Computed values

formula & symmetry & system & theory & remark & result \\
\hline
rhombohedral bismuth triselenide & R-3m, rhombohedral & C in an interstitial position & r2SCAN+rVV10 with HSE06 band edges & a lower state may be missing; spin-orbit coupling matters here, and is left out; a charge may not be stable; this method missed its lab check & (+/0) CTL above the VBM 0.53 eV; donor ionization energy (+/0) 0.28 eV \\
B1 lead sulphide & - & Li in an interstitial position & DD-RSH-CAM + a hydrogenic model with r2SCAN's band mass & a lower state may be missing; spin-orbit coupling matters here, and is left out; this method missed its lab check & (+/0) CTL above the VBM 0.59 eV; donor ionization energy (+/0) 0.00 eV \\
rhombohedral lanthanum aluminum oxide & - & Sb on the Al site, net spin 0 μB at charge +2 and 1 μB at charge +1 & HSE & one charge is never the lowest (negative U) & (2+/+) CTL above the VBM 4.91 eV; (2+/+) CTL below the CBM 0.56 eV \\
HZO & Cmmm, orthorhombic & Re on the Zr site & DD-RSH-CAM & spin-orbit coupling matters here, and is left out; less sure for a partly filled d or f shell & (3+/2+) CTL above the VBM 2.05 eV; (3+/2+) CTL below the CBM 4.47 eV; (2+/+) CTL above the VBM 2.60 eV; (2+/+) CTL below the CBM 3.92 eV; (+/0) CTL above the VBM 2.91 eV; donor ionization energy (+/0) 3.61 eV \\
stibnite antimony(III) sulfide & Pnma, orthorhombic & Au on the Sb site, on the 4c site with 6 S neighbours at a mean 2.84 Å & r2SCAN+rVV10 with HSE06 band edges & spin-orbit coupling matters here, and is left out; less sure for a partly filled d or f shell & (0/2-) CTL above the VBM 0.84 eV; (0/2-) CTL below the CBM 0.98 eV \\
Al7BN8 & Cm & interstitial Fe, an ordered alloy & r2SCAN with HSE06 band edges & a lower state may be missing; less sure for a partly filled d or f shell; an unsure finite-size correction; the host's gap may be too narrow & (3+/2+) CTL above the VBM 0.44 eV; (3+/2+) CTL below the CBM 4.65 eV \\
zinc blende gallium(III) phosphide & F-43m, cubic & Pd on the Ga site, in its lowest form at each charge & r²SCAN & the spin is unsure; not checked against measurements & acceptor ionization energy (0/-) 0.67 eV; ∂(ε(0/-1) − E$_{VBM}$)/∂P -4 meV/GPa; rate of change with pressure of E$_C$ − E$_T$ for the (0/-1) level -15 meV/GPa \\
cubic yttrium(III) oxide & - & pair made of Ca on the Y site and a vacant O site, in its lowest form at each charge & HSE & not checked against measurements & acceptor ionization energy (0/-) 4.62 eV; ∂(ε(0/-1) − E$_{VBM}$)/∂P 12 meV/GPa; rate of change with pressure of E$_C$ − E$_T$ for the (0/-1) level 17 meV/GPa \\
wurtzite AlN & P63mc & Ge on Al's site next to Mg on Al's site, in its lowest form at each charge & DD-r2SCAN & its two charges lie on unlike sites or axes; not checked against measurements & (+/0) CTL above the VBM 0.70 eV; ∂(ε(+1/0) − E$_{VBM}$)/∂P -5 meV/GPa; rate of change with pressure of E$_C$ − E$_T$ for the (+1/0) level 49 meV/GPa \\
C_Se adjacent to V_Se in the same Se plane, free-standing 2H-MoSe$_2$ single layer & - & - & HSE & the defect holds the carrier little better than the perfect sheet does; such values missed their lab check & (-/2-) CTL above the VBM 2.09 eV; (-/2-) CTL below the CBM -0.12 eV; vacuum-referenced (-1/-2) charge transition level -3.63 eV \\
O_i defect in amorphous In-Ga-Zn oxide, cation ratio In:Ga:Zn = 10:1:1 & - & at a site where it rests at charge 0 as a peroxide ion, with O bonded to In at 2.17 Å, In at 2.21 Å, and O bonded to In at 2.16 Å, In at 2.24 Å & r²SCAN & a learned potential made the glass; not checked against measurements, and a related check on crystals missed; one site in one model; includes a lasting rearrangement of the glass & (0/2-) CTL above the VBM 0.91 eV \\
an extra Ta atom in amorphous Si2N2O & - & mean over cells' lowest sites & HSE06 on r2SCAN geometries & not checked against measurements; a learned potential made the glass; the guest binds to a flaw of the glass in some cells & (3+/2+) CTL above the VBM 0.75 eV; (2+/+) CTL above the VBM 1.34 eV; (+/0) CTL above the VBM 2.58 eV \\
luzonite AlGa$_3$As$_4$ & P-43m, cubic & Ag on the Ga site, an ordered alloy & r2SCAN with HSE06 band edges & less sure for a partly filled d or f shell & acceptor ionization energy (0/-) 0.42 eV; (0/-) CTL below the CBM 1.25 eV; (-/2-) CTL above the VBM 0.82 eV; (-/2-) CTL below the CBM 0.86 eV \\
alpha-Al2O3 & R-3c & Ca on Al's site next to Zr on Al's site, in its lowest form at each charge & HSE & not checked against measurements & acceptor ionization energy (0/-) 6.58 eV; ∂(ε(0/-1) − E$_{VBM}$)/∂P 15 meV/GPa; rate of change with pressure of E$_C$ − E$_T$ for the (0/-1) level 36 meV/GPa \\
additional cobalt atom in the amorphous GeSe matrix & - & mean over cells' lowest sites & DD-PBE0 on r2SCAN geometries & not checked against measurements; a learned potential made the glass; an electronic state is unsure; charge or spin leaves the guest in some cells & (+/0) CTL above the VBM 0.49 eV \\
interstitial Ir atom in organosilicate glass (SiCOH) with 25% CH$_2$ bridges & - & mean over cells' lowest sites & PBEsol on r2SCAN geometries & not checked against measurements; the glass is a bond-switching model & (+/0) CTL above the VBM 2.08 eV; acceptor ionization energy (0/-) 2.78 eV \\